Calculated properties

With r²SCAN, we obtain for Ca<sub>3</sub>Ga<sub>3</sub>Si in C2/m, monoclinic a mean interband ε2 from 800 to 2500 nm of 25.